Calculated properties

With PBEsol ΔSCF on r2SCAN+rVV10 geometries, we obtain for a Ta atom (bonded to 5 Cl, and to F of the surface) of intact adsorbed TaCl5 on dimerized Si(100) (2×1) with a monolayer of F, one on each dimer atom (coverage 0.85 per nm²) (remark: its lab check passed, but had no case like this; its calibration, in a metal, may not carry over; less sure, as electrons probably drifted into a level that the hole pulls down; less sure for a transition metal in a compound) a Ta 4f7/2 core ionization energy (relative to the vacuum level of the surface with no adsorbate, calibrated using one experimental peak) of 32.12 eV.
With r2SCAN molecular dynamics, we obtain for the recoil ejection of Hf from the surface of a-HfO2 carrying 6.7 OH nm⁻², 3.3 nm⁻² of which were then replaced by Br (kick along the outward normal to the Hf atom, which has 5 Hf-O and 2 Hf-Br bonds to the surface and lies 3.55 Å below the highest atom, 1.19 nm² cell at 0 K) (remark: not checked against measurements; may be off, as the trajectory didn't conserve energy well; it probably has to squeeze past another atom; a learned potential made the glass; from the kinematics of one elastic head-on hit from behind, so not a sputtering threshold) a minimum He ion energy needed to transfer the threshold recoil energy of 249 eV, a minimum Ne ion energy needed to transfer the threshold recoil energy of 58.6 eV, a minimum Ar ion energy needed to transfer the threshold recoil energy of 35.8 eV, a minimum Kr ion energy needed to transfer the threshold recoil energy of 24.6 eV, a minimum Xe ion energy needed to transfer the threshold recoil energy of 21.9 eV and a lowest primary electron energy able to impart the threshold recoil of 918 keV.
With r2SCAN+rVV10, we obtain for an N atom (in a molecule with no bond to the surface; bonded to 2 C and Zr; one of 3 alike) of intact adsorbed ZrCp(NMe2)3 on α-cristobalite SiO2(101) with 2.4 OSiMe3 and 2.4 OH per nm² (coverage 0.61 per nm²) (remark: one of several forms of this termination) a d_min(N–C) of 1.44 Å, a max. N-C bond distance of 1.45 Å, a bond length d(N-Zr) of 2.07 Å and a height h above the top non-H atom of the adsorbate-free slab of 2.8 Å.
Calculations on polar orthorhombic (Pca21) ZrO2 with Ge on 3.12% of the cation sites and Sn on 3.12% of the cation sites (stress-free, one quasi-random Zr30GeSnO64 cell, uniform polarization reversal through the tetragonal structure) with DFT-LDA (remark: not checked against measurements) yield a switching barrier Eb of 26.0 meV per formula unit, a ΔE(reversed − initial), same dopant site occupancy of 3.5 meV per formula unit and a spontaneous polarisation along c, taken as half the switched charge of 51.6 μC cm⁻².
Calculations on a Zn atom (bonded to 4 O and 1 H; to 4 O without the defect; 1.76 Å from the defect) at an O vacancy with one H 2.3 Å away (charge -1; as H on metal; the missing O was bonded to 2 Ga and 1 Zn; the metals nearest to the vacant site are Ga at 1.6 Å, Ga at 1.8 Å, Zn at 2.5 Å, Zn at 2.9 Å and Zn at 3.3 Å) in amorphous GaZnO_x (Ga/Zn = 1/5) with HSE06 on r2SCAN geometries (remark: such values missed their lab check; a learned potential made the glass; metals trap two of the electrons, and in HSE06 such forms are almost never as stable as charge +1; the sign means little, as η is near 1) yield a C_Q(⁶⁷Zn) of 15.7 MHz.
Calculations on arsenic on the nitrogen site (As_N) in BN in F-43m (neutral) with r2SCAN + T-matrix (remark: not checked against measurements) yield a lowest resonance frequency in phonon scattering from the phase shifts, including broad resonances of 8.7 THz.
With RPBE, we obtain for Cu diffusion along the coincidence interface of Ru(0001) with Al-terminated α-Al2O3(0001) (matched at 3:1 surface cells, rotated by 30°, Al2O3 strained by -1.6% and -1.6%) (remark: the same calculation in r2SCAN missed its lab check; an idealized interface; the cell's two interfaces act on each other across the thin layer) a diffusion barrier of the Cu_RuV_Ru pair along [2-1-10] of 2.10 eV, a diffusion barrier of the Cu_RuV_Ru pair along [01-10] of 2.10 eV, a migration activation energy Em of interstitial(cy) Cu parallel to [2-1-10] of 1.16 eV and a migration activation energy Em of interstitial(cy) Cu parallel to [01-10] of 1.16 eV.
With r²SCAN, we obtain for palladium on the zirconium site (Pd_Zr) in monoclinic ZrO2 in P21/c (net spin 1 μB at charge +1 and 0 μB at charge 0) (remark: the same atoms are lower as another defect; such values missed their lab check) a ħΩ (charge +1, +1/0 configuration coordinate) of 28 meV, an E_rel (q = 0, from the q = +1 geometry) of 0.81 eV, a S (q = 0, from the q = +1 geometry) of 18, a ħΩ (charge 0, +1/0 configuration coordinate) of 35 meV and a photoluminescence linewidth at 0 K for recombination of a conduction-band electron with the defect in charge state +1 of 0.49 eV.
Calculations on monolayer boron phosphide on a polar monolayer of α-In2Se3-type Ga2S3 (2×2 on √3×√3 cells, rotated by 30°, the polar layer strained to fit, the polar layer's dipole towards boron phosphide, which lies on its fourfold side) with r2SCAN+rVV10 (remark: not checked against measurements) yield an interlayer E_bind of 13.33 meV/Å^2, an interlayer distance between facing atomic planes of 3.660 Å, an electrostatic potential jump across the slab, top minus bottom vacuum of 1.545 V and an electron transfer from the polar layer to boron phosphide of -3.01 ×10¹² cm⁻².
With r2SCAN on HSE06 geometries, we obtain for Ge on Al's site next to Zr on Al's site in α-Al2O3 in R-3c (charge -1, spin 1/2, about C3 symmetry, nucleus: O with 3 Al at 1.82 to 1.92 Å and 1 Ge at 2.00 Å, 2.0 Å from the atom with the most spin, mean of 3 alike) a CQ(¹⁷O) of -1.79 MHz and a local spin population from Voronoi analysis of 0.068 electrons.
With rev-vdW-DF2, we obtain for an ordered monolayer of the sulfonic acid C4H10O3S (R-SO3H → RSO3* + ½ H2, R = butyl) on clean Ni(111) (remark: this kind of calculation missed its lab check) an energetically most favorable coverage on a per-molecule basis (out of 3.21, 3.85 and 4.81) of 3.21 molecules/nm².
Calculations on missing N atom near the interface of a Si3N4 film on GaN(1-100) (1.6 Å into the GaN from interface 2, at a site bonded to 4 Ga, Fermi level at the VBM of GaN, against N2 molecules) with HSE (remark: one site in one model; a charge may be bound only by the small cell; not checked against measurements) yield a defect formation energy in charge state -3 of 14.85 eV.
With r2SCAN ΔSCF on r2SCAN+rVV10 geometries, we obtain for a C atom (in C10H24N3W; bonded to N and 3 C; one of 2 alike) of reacted W(NtBu)2(NMe2)2 (split into C10H24N3W (on Mo) and C2H6N (on Mo)) on clean Mo(110) (coverage 0.65 per nm²) (remark: not checked against measurements; other products may be lower) a core-level C 1s binding-energy shift (relative to C bonded to N and 3 C in gaseous W(NtBu)2(NMe2)2, after adding the adsorbate-free surface's work function) of -0.21 eV, an initial-state part of the C 1s shift (relative to C bonded to N and 3 C in gaseous W(NtBu)2(NMe2)2, after adding the adsorbate-free surface's work function) of 1.72 eV and a final-state (screening) part of the C 1s shift (relative to C bonded to N and 3 C in gaseous W(NtBu)2(NMe2)2, after adding the adsorbate-free surface's work function) of -1.93 eV.
Calculations on CCOH adsorbed on Ir(100) with rev-vdW-DF2 yield a sum of net atomic Bader charges over the adsorbate of -0.35 e, a Δφ on adsorption at 1.19 nm² per adsorbate of -0.19 eV and a highest-frequency harmonic mode of the adsorbate of 3570 cm-1.
Calculations on Ni2Al3 in P-3m1 (D513 structure, in shear on (11-20) along [0001], other stresses relaxed) with r²SCAN (remark: the indices depend on the axes' setting, which may be turned 180° about c from the usual one) yield a strain energy at 19.2% shear strain of 139.7 meV/atom and a strain energy at 21% shear strain of 161.9 meV/atom.
Calculations on Zn segregated to the coincidence interface between Cu(001) and TiN(001) (substituting for Cu 3.3 Å from the interface plane, one solute atom per 0.83 nm², matched at 13:9 surface cells, rotated by 33.7°, TiN strained by 1.5% and 1.5%) with r²SCAN (remark: not checked against measurements; an idealized interface, with no sites tried inside the TiN) yield an impurity segregation energy with respect to the substitutional position in bulk Cu (negative = attractive) of -0.04 eV.